DFT results

Calculations on the N_O defect in a-In-Ga-Zn-O with a cation ratio of In:Ga:Zn = 2:2:1 (at an O site originally bonded to In at 2.04 Å, In at 2.06 Å, In at 2.07 Å, Fermi level at the conduction band minimum, against ½N2 and ½O2) with DD-PBE0 (remark: a learned potential made the glass; not checked against measurements, and a related check on crystals missed; a single hole may be bound too weakly; one site in one model) yield a formation energy of the defect in the 0 charge state of 4.87 eV.

With r²SCAN+rVV10, we obtain for Sc-substituted AlN in the rocksalt structure (Sc cation-site fraction 50%) (stress-free, one quasi-random Al24Sc24N48 cell) (remark: this method missed its lab check) an energy relative to the wurtzite-type (B4) structure of 10.1 meV per formula unit.

Calculations on an intermediate in the gas-phase formation of Al(CH₃)Cl₂ and Al(CH₃)₂Cl from AlCl₃ and Al(CH₃)₃ via ligand exchange (singlet, with both the old and the new bonds) with ωB97X-D3(BJ) yield a relative entropy at 298 K and 1 bar (vs. separated reactants) of -174.5 J/(mol K), an interatomic distance of the additional Al···Al contact between the reactants of 2.77 Å, a Mayer BO of the additional intermolecular Al-Al bond between the reactants of 0.14 and a sum of Hirshfeld charges on the atoms of the first reactant of -0.11 e.

With LAK on r²SCAN geometries, we obtain for an O atom (bonded to 3 In and 1 Zn at 1.96 to 2.33 Å) in amorphous In-Ga-Zn oxide (In:Ga:Zn = 2:1:2) (defect-free, quenched sample 1) (remark: such values missed their lab check; a learned potential made the glass) a ¹⁷O NMR quadrupolar coupling parameter C_Q of -1.98 MHz.